DFT results

MoS$_{4}$V (#187) / GGA-PBE (remark: doubtful: it includes the strain energy of another functional's geometry) / energy of formation -0.86 eV/atom
O$_{6}$SnSrTi$_{2}$ (#123) / GGA-PBEsol / energy of formation -2.75 eV/atom
GeO$_{6}$Zn$_{5}$ (#156) / MACE-MPA-0 (machine-learned potential) / energy of formation -1.44 eV/atom
Al$_{2}$AsB$_{3}$N$_{4}$ (#8) / PET-OMAD-S (machine-learned potential) / energy of formation -0.69 eV/atom